Calculated properties

PBEsol run on Ca-substituted polar orthorhombic HfO2 with Ca on 3.12% of cation sites and 1.56% of the O sites vacant to compensate it, (001) film, εxx = εyy = -1%, single SQS cell (Hf31CaO63) (remark: not checked against measurements) finished: unit-cell dimension a = 5.180 Å, b = 4.971 Å, c lattice parameter = 5.096 Å
LDA run on wurtzite GaN with B on 8.33% of the cation sites, (0001) film at +1% biaxial strain, one quasi-random Ga44B4N48 cell (remark: not checked against measurements) finished: unit-cell dimension a = 3.132 Å, c lattice parameter = 5.034 Å